Computed values

## Ag3In in P-6m2
revPBE results
remark: doubtful
density of states within about 0.2 eV of the Fermi level: 0.332 states/eV per atom
mean Fermi velocity: 9.634 10⁵ m/s

## Co3Fe2Ga in P4/mmm, (110) surface plane, 8.0 Å film
PBEsol results
density of states within about 0.2 eV of the Fermi level: 0.617 states/eV per atom
largest spin moment on one atom: 2.821 μB

## AgInSn in Amm2
PBEsol results
remark: doubtful
density of states within about 0.2 eV of the Fermi level: 0.356 states/eV per atom

## TiNbC in P3m1, (11-20) surface, 4.6 Å film
PBEsol results
density of states within about 0.2 eV of the Fermi level: 0.697 states/eV per atom

## N2TaZr in P-3m1, (10-10) surface plane, 5.2 Å film
PBEsol results
density of states within about 0.2 eV of the Fermi level: 0.697 states/eV per atom

## PdS3Se3Ta2 in Cm, freestanding sheet, 2 layers
PBE+D3(BJ) results
density of states within about 0.2 eV of the Fermi level: 0.148 states/eV per atom

## Mo2Nb2W3 in C2/m, (100) surface plane, 9.9 Å film
r2SCAN results
density of states within about 0.2 eV of the Fermi level: 0.700 states/eV per atom

## B4Ta3 in Immm
r2SCAN results
density of states within about 0.2 eV of the Fermi level: 0.244 states/eV per atom